Computed values

LaH2F in #191; PW91; incompressibility 56 GPa
AlBNP in P-6m2; rVV10 (remark: doubtful: it relaxed to a cell whose proportions differ from the given one's by over 8%); incompressibility 74 GPa
ordered InP0.5Sb0.5 in #156; PET-OMAD-S (machine-learned potential); incompressibility 50 GPa
ordered Sc0.5In0.5N in #8; PET-OMat-S (machine-learned potential); incompressibility 177 GPa